Simulation summary

Q: What does PET-OMat-S (machine-learned potential) give for Hf4Zr2Ni3Pt3Ge6 [Pmm2]?
A: The formation energy is -0.85 eV atom⁻¹.